DFT results

| crystal | space group | system | functional | remark | result | experiment |
|---|---|---|---|---|---|---|
| orthorhombic potassium gold arsenide K₂AuAs | No. 63 | - | PET-OMAD-S+D3(BJ) (machine-learned potential) | - | formation energy -0.48 eV per atom | - |
| orthorhombic zirconium platinum silicide ZrPtSi₂ | No. 31 | (100) face, 8.1 Å slab | r2SCAN meta-GGA | - | electronic density of states near the Fermi level (within about 0.2 eV) 0.347 states/eV per atom | - |
| rhombohedral cadmium indium aluminum oxide CdInAlO₄ | No. 160 | - | TPSS | - | average electron effective mass 0.21 m₀ | - |
| Si₅GeP₆ | - | 2D form | MACE-MPA-0 (machine-learned potential) | - | enthalpy of mixing from the two-dimensional end members GeP and SiP of the same structure type -1.041 meV atom⁻¹ | - |
| Sc4InN5 | C2/m | (100) surface, 9.2 Å film | DFT (PBEsol) | - | WF 3.52 eV | - |
| CuPt-ordered GaInSb₂ | No. 160 | (112̄0) face, 6.7 Å slab | DFT-LDA | doubtful: the gap is so narrow that the bands may be crossed or inverted | calculated minimum direct band gap 0.404 eV | bulk Ga0.5In0.5Sb (alloy, F-43m): band gap 0.43 eV |
| delta-molybdenum mononitride | No. 186 | neutral vacancy on the Mo sublattice (site 2 of 2), 32-atom host supercell | DFT (PBEsol) | - | electronic density of states near the Fermi level (within about 0.4 eV) 0.446 states/eV per atom | - |
| CdCl2-type CoCl2 | R-3m | sheet, 2 layers | DFT (PBE) | - | largest local magnetic moment (spin contribution) 2.456 μ_B | - |
| tetragonal Hf₂CN | No. 123 | (110) face, 6.9 Å slab | r2SCAN meta-GGA | - | electronic density of states near the Fermi level (within about 0.2 eV) 0.217 states/eV per atom | - |
| monoclinic Al₂In₂P₂SbAs | No. 6 | - | DFT (PBE) | doubtful: it includes the strain energy of another functional's geometry | enthalpy of mixing ΔH_mix from the Pm end members InAlPAs and InAlPSb -7.239 meV atom⁻¹ | - |
| trigonal zirconium titanium nitride Zr₂TiN₃ | No. 164 | - | WC | - | electronic density of states near the Fermi level (within about 0.4 eV) 0.358 states/eV per atom | - |
| alpha-PbO | P4/nmm | sheet, 3 layers | HSE06@PBE | - | calculated E_gap 2.48 eV | bulk PbO (α, P4/nmm): band gap 1.96 eV (direct) |
| rhombohedral SnSiGe₂ | No. 160 | (112̄0) face, slab thickness 4.2 Å, H-passivated | DFT (PBE) | - | E_vac − E_CBM 3.22 eV | - |
| HfZrSi4 | Amm2 | (010) surface, 3.7 Å film | PET-OMAD-S (machine-learned potential) | - | γ_surf 2.03 J m⁻² | - |
| cubic C (carbon) | No. 227 | (111) face, slab thickness 6.2 Å, H-passivated | HSE03 | - | E_vac − E_CBM 0.76 eV | - |
| orthorhombic cobalt nickel palladium silicide CoNiPd₂Si₈ | No. 47 | - | SevenNet-0 (machine-learned potential) | - | highest Γ-point phonon frequency of the simulation cell 369.6 cm-1; enthalpy of mixing ΔH_mix from the Pmmm end members CoNi₃Si₈ and CoPd₃Si₈ 7.526 meV atom⁻¹ | - |
| trigonal In₂SeS | No. 156 | neutral vacancy on the In sublattice (site 3 of 4), 32-atom supercell, referenced to the pure elements | PBE+D3(BJ) | - | ΔE_f 2.67 eV | - |
| orthorhombic Ti₂CN | No. 59 | (010) face, 8.5 Å slab | DFT (PBEsol) | - | WF 3.54 eV | - |
| monoclinic intermetallic Sc₃Au₃Ga₈ | No. 12 | neutral vacancy on the Au sublattice (10-fold site), 28-atom host supercell | DFT (PBE) | - | electronic density of states near the Fermi level (within about 0.4 eV) 0.408 states/eV per atom | - |
| rhombohedral Li₃SbS₃ (lithium thioantimonate(III)) | No. 148 | Zn-on-Sb substitution, substitution level 1/4 | DFT (PBEsol) | - | total spin moment m_s of the cell 0.903 μ_B; largest local magnetic moment (spin contribution) 0.131 μ_B | - |
| wurtzite zinc monosulfide | No. 186 | (112̄0) face, 5.8 Å slab | DFT (PBE) | - | E_vac − E_CBM 3.52 eV | ZnS (zincblende, F-43m): electron affinity 3.9 eV |
| trigonal Ga₄SeS₃ | No. 156 | neutral vacancy on the Se sublattice, -2.4% biaxial strain in the (0001) plane, 32-atom supercell | PBE+D3(BJ) | - | average displacement of first-nearest-neighbor atoms away from the defect site -0.251 angstrom; maximum host-atom displacement Δr_max 0.265 angstrom | - |
| orthorhombic hafnium niobium titanium silicide Hf₃NbTi₄Si₈ | No. 25 | - | DFT (PBE) | - | electronic density of states near the Fermi level (within about 0.4 eV) 0.570 states/eV per atom | - |
| orthorhombic tantalum niobium germanide Ta₂NbGe₆ | No. 21 | - | MACE-MPA-0 (machine-learned potential) | - | volume 16.2 Å³/atom | - |
| orthorhombic Sn₄SiGe₃O₁₆ | No. 71 | - | MACE-MPA-0 (machine-learned potential) | - | bulk modulus B 196 GPa | - |
| c-elemental silicon | - | neutral monovacancy, 32-atom supercell, referenced to the pure elements | WC | doubtful: it includes the strain energy of another functional's geometry | ΔE_f 3.68 eV | Si (Fd-3m): vacancy formation energy 3.6 eV (EPR) |
| BiNbS2Se2 | Pm | sheet, 1 layer | DFT-LDA | - | calculated E_gap 0.25 eV | - |
| trigonal ZnCdSSe | No. 156 | - | DFT (PBEsol) | - | volume 23.5 Å³/atom | - |
| monoclinic indium gallium aluminum phosphide In₂GaAlP₄ | No. 8 | (010) face, 8.0 Å slab | DFT (PBE) | - | ionization potential (IP) 5.44 eV | - |
| hexagonal intermetallic RuPt | No. 187 | (112̄0) face, 9.6 Å slab | r2SCAN meta-GGA | - | electronic density of states near the Fermi level (within about 0.2 eV) 1.386 states/eV per atom | - |
| MgO | Fm-3m | P substituting for O, 1 in 16 | DFT (PBE) | doubtful: it includes the strain energy of another functional's geometry | energy of substitution 9.11 eV | - |
| ZnSe (zinc monoselenide) | - | film, in (110) orientation,, about 8 Å thick, with tellurium in place of the outermost selenium | PBE0@PBE | - | ionization potential (IP) 5.97 eV | - |